Computed values

According to r2SCAN meta-GGA, GdZn12 (I4/mmm) has a mean atomic volume of 15.2 Å³/atom.
According to r2SCAN meta-GGA, Al2 Sn7 Sr5 (C2/m) has a Fermi-level density of states g(EF) in the presence of SOC of 0.32 per eV per atom.
At the r2SCAN meta-GGA level, ordered Rb₀.₅Na₀.₅F (P4/nmm) shows an electron density-of-states effective mass of 0.52 m₀, an effective density of states at the conduction band edge at 300 K of 9.3e+18 per cm³, an energy difference between the first and second conduction bands of 1.78 eV, a hole mass of 4.3 m₀, a mdh* of 27 m₀ and a NV (300 K) of 3.5e+21 per cm³.
According to r²SCAN+U, Ba2 O9 Ti5 (Pmm2) has an average electron effective mass of 1.00 m₀.
At the r2SCAN meta-GGA level, Ag2 Sc1 Zn10 (Fmmm) shows a CIE L* of 81, an a* of 2, a CIELAB b* of -4 and a CIELAB chroma of 5.
At the r²SCAN+U level, Cu3 Ni4 O12 Y1 (Im-3) shows an interband contribution to ε2 at 3 eV of 6.9 and an interband contribution to ε2 at 5 eV of 3.5.
At the r2SCAN meta-GGA level, Fe5 Pd1 Pt6 (Cmmm) shows a magnetic moment on the palladium atom of 0.32 μB.
According to r2SCAN meta-GGA, Co4 Sr1 Zn8 (I4/mmm) has a magnetization M of 0.43 μ_B/atom.